First-principles data

| compound | symmetry | theory | energy of mixing from TiAuIn2 and ZrAuIn2 in the P4/mmm structure [meV/atom] |
|---|---|---|---|
| ZrTiAu2In4 | Cmmm | SevenNet-0 (machine-learned potential) | 2.141 |